crystal & space group & method & result \\
\hline
ScGa2Al & P-3m1 & DFT-r2SCAN & density ρ 5.21 g/cm3; decomposition energy ΔEd (compound minus competing phases) 0 meV per atom; cohesive energy Ec 3.83 eV per atom; electronic DOS g(EF) 0.35 per eV per atom \\
BaCuBe12 & Fm-3c & DFT-r2SCAN & density ρ 3.29 g/cm3; decomposition energy ΔEd (compound minus competing phases) 97 meV per atom; cohesive energy Ec 3.62 eV per atom; electronic DOS g(EF) 0.17 per eV per atom \\
Fe4GaPb & Amm2 & DFT-r2SCAN & density ρ 8.50 g/cm3; cohesive energy Ec 3.89 eV per atom; electronic DOS g(EF) 0.604 per eV per atom \\
Be2BPN4 & Pc & DFT-r2SCAN & density ρ 3.32 g/cm3; decomposition energy ΔEd (compound minus competing phases) 33 meV per atom; cohesive energy Ec 5.73 eV per atom \\
NaDyO2 & R-3m & r2SCAN+rVV10 & density ρ 6.66 g/cm3; decomposition energy ΔEd (compound minus competing phases) 12 meV per atom \\
Zn2AsBr & Pbam & r2SCAN+rVV10 & density ρ 4.94 g/cm3; cohesive energy Ec 2.47 eV per atom \\
Ho6AsP4 & Cmcm & DFT-r2SCAN & density ρ 7.66 g/cm3; decomposition energy ΔEd (compound minus competing phases) 1 meV per atom; electronic DOS g(EF) 0.31 per eV per atom \\
Rb2Cu3O4 & C2/m & r2SCAN+U+rVV10 & density ρ 4.69 g/cm3; decomposition energy ΔEd (compound minus competing phases) 38 meV per atom \\
Rh2(TeO3)3 & Pnma & DFT-r2SCAN & density ρ 6.13 g/cm3; decomposition energy ΔEd (compound minus competing phases) 52 meV per atom; cohesive energy Ec 4.04 eV per atom \\
Ti2WC3 & P63/mmc & DFT-r2SCAN & density ρ 8.64 g/cm3; decomposition energy ΔEd (compound minus competing phases) -3 meV per atom; cohesive energy Ec 7.44 eV per atom; electronic DOS g(EF) 0.04 per eV per atom \\
LiNiN & Pmc21 & DFT-r2SCAN & density ρ 3.46 g/cm3; decomposition energy ΔEd (compound minus competing phases) 188 meV per atom; cohesive energy Ec 3.79 eV per atom \\
NaBC & Cmce & DFT-r2SCAN & density ρ 2.47 g/cm3; decomposition energy ΔEd (compound minus competing phases) 84 meV per atom; cohesive energy Ec 5.02 eV per atom \\
Ni5Pt3 & R-3m & DFT-r2SCAN & density ρ 14.45 g/cm3; decomposition energy ΔEd (compound minus competing phases) 40 meV per atom; cohesive energy Ec 5.11 eV per atom; electronic DOS g(EF) 0.96 per eV per atom \\
Ti8C7 & Fm-3m & DFT-r2SCAN & density ρ 4.80 g/cm3; cohesive energy Ec 7.01 eV per atom; electronic DOS g(EF) 0.113 per eV per atom \\
Cs5AgP2 & P63/mmc & DFT-r2SCAN & density ρ 4.19 g/cm3; decomposition energy ΔEd (compound minus competing phases) -7 meV per atom; cohesive energy Ec 2.00 eV per atom \\
NaCdAs7O18 & R3m & r2SCAN+rVV10 & density ρ 5.30 g/cm3; decomposition energy ΔEd (compound minus competing phases) 4 meV per atom; cohesive energy Ec 4.20 eV per atom \\